First-principles data

r²SCAN on HSE06 geometries gives a C–Au defect pair (Cᵢ–Au(Si)) in Si-I (charge 0, spin 3/2, about Cs symmetry, nucleus: Si with 4 Si at 2.34 to 2.36 Å, 3.2 Å from the atom with the most spin, mean of 2 alike) (remark: a state with opposed spins is lower; the ground state is unsure; the isotropic part lacks core polarization) an isotropic ²⁹Si hyperfine coupling a of -12.4 MHz and an axial ²⁹Si hyperfine coupling b (A∥ = a + 2b) of -1.45 MHz.